Calculations on an isolated sheet of tantalum disulphide (TaS2) (parallel-stacked bilayer, S on top of S) with LDA yield a near-Fermi-level density of states (DOS, window half-width ≈ 0.2 eV) of 0.495 states/eV per atom and an interlayer binding energy of the bilayer of 0.148 J m-2.

Calculations on an isolated sheet of BiInPBr (two monolayers stacked with a 180° twist, bismuth above indium) with PBE+D3(BJ) (remark: doubtful) yield a near-Fermi-level density of states (DOS, window half-width ≈ 0.2 eV) of 0.203 states/eV per atom.